| compound | case | method | remark | barrier for the same area of wall without the defect [eV] |
|---|---|---|---|---|
| oxygen vacancy located in the (11-20) 180° domain wall of wurtzite-structure ZnO | the armchair inversion boundary, charge +2, one defect per 116 Å² of wall, wall moving held flat | r²SCAN on r²SCAN+rVV10 geometries | not checked against measurements | 0.966 |
| Al in place of Zr at the 180° domain wall on (010) in polar orthorhombic (Pca21) ZrO2 | with the tetragonal pattern kept and the polar layers in register, charge -1, defect at (0, 0, 0) of the non-polar parent's cell, one defect per 54 Å² of wall, wall moving with oxygen staying in its cation tetrahedron | HSE06 on r²SCAN+rVV10 geometries | not checked against measurements | 0.041 |
| La-for-Zr substitution at the (010)-plane 180° ferroelectric domain wall in o-phase (Pca2_1) ZrO2 | with the tetragonal pattern reversed and the polar layers in register, which is locally Pbca, charge -1, defect at (0, 0, 0) of the non-polar parent's cell, one defect per 54 Å² of wall, wall moving with oxygen crossing the cation plane | r²SCAN on r²SCAN+rVV10 geometries | not checked against measurements | 0.688 |
| Al_Hf–V_O at the head-to-tail 90° (011) DW in o-Hf0.5Zr0.5O2 (Pca21) | a twin that exchanges b and c, by the operation (a,c,b), cations ordered in planes that alternate along a, charge +1, defect at (0, 0, 0) and (0.25, -0.25, -0.25) of the non-polar parent's cell, 3-fold O site, one defect per 75 Å² of wall, wall moving with oxygen staying in its cation tetrahedron | r²SCAN on r²SCAN+rVV10 geometries | not checked against measurements | 0.054 |
| missing O atom at the (010) 180° domain wall of ferroelectric orthorhombic HfO2 (space group Pca2₁) | with the tetragonal pattern kept and the polar layers in register, at -1% biaxial strain across the polar axis, charge +2, defect at (0.25, 0.25, 0.25) of the non-polar parent's cell, 4-fold O site, one defect per 53 Å² of wall, wall moving with oxygen staying in its cation tetrahedron | LDA on r²SCAN+rVV10 geometries | not checked against measurements | 0.128 |
| Zr replacing Al at the 180° (11-20) DW in wurtzite-phase AlN | the armchair inversion boundary, charge +1, one defect per 107 Å² of wall, wall moving held flat | PBEsol on r²SCAN+rVV10 geometries | not checked against measurements | 1.873 |
| La in place of Hf paired with a vacancy of O at the 180° domain wall on (010) in polar orthorhombic (Pca21) HfO2 | with the tetragonal pattern reversed and the polar layers in register, which is locally Pbca, charge +1, defect at (0, 0, 0) and (0.25, -0.25, 0.25) of the non-polar parent's cell, 3-fold O site, one defect per 53 Å² of wall, wall moving with oxygen staying in its cation tetrahedron | r²SCAN on r²SCAN+rVV10 geometries | not checked against measurements | 2.063 |
| nitrogen vacancy located in the (21-30) 180° domain wall of wurtzite-structure AlN | an IDB* with a kink every 2½ cells, whose step moves those kinks, charge +3, one defect per 82 Å² of wall | LDA on r²SCAN+rVV10 geometries | not checked against measurements | 0.976 |